Task: estimate the r2SCAN+rVV10 result for a free-standing (111) slab of nonpolar orthorhombic (Pbcn) ZrO2 with 3 cation layers (indices defined for lattice constants 5.0, 5.6, 5.2 Å, nothing adsorbed) (remark: not checked against measurements; the Pbcn crystal isn't quite a minimum; it may have no barrier to the lower form; only metastable; the k-mesh can miss a band edge).
Answer: higher of the two faces' vacuum levels minus the valence band edge energy 7.13 eV, ionization energy of the surface with the lower vacuum level 6.68 eV, electron affinity of the surface with the higher vacuum level 3.24 eV, χ (surface with lower E_vac) 2.78 eV and calculated E_g (counting any surface states) 3.9 eV